Calculated properties

MoPd6Al (space group P4/mmm) by PBEsol -> elastic constant C13 165.7 GPa, elastic constant C33 299.1 GPa, elastic constant C44 112.5 GPa, largest spin moment on one atom 0.473 μB, Poisson's ratio (Hill average) 0.310, longitudinal speed of sound in a polycrystal 5.521 km/s
WAu5 (space group Cmmm) by AM05 (remark: doubtful: it includes the strain energy of another functional's geometry) -> formation energy 0.37 eV/atom
tetragonal B₂NP (space group P-4m2), ε_biax = -1% in the (001) plane by r2SCAN -> lattice constant a 2.873 Å, lattice constant c 4.154 Å, density 3.226 g/cm³, mean distance to the nearest neighbour 1.727 Å, shortest distance from N to its first shell of neighbours 1.676 Å, longest distance from N to its first shell of neighbours 1.676 Å
chalcopyrite CuAlS2 (space group I-42d), +3% uniaxial strain along [001] by HSE06 -> calculated smallest direct gap 3.146 eV; vs experiment: unstrained CuAlS2 (chalcopyrite, I-42d): band gap = 3.6 eV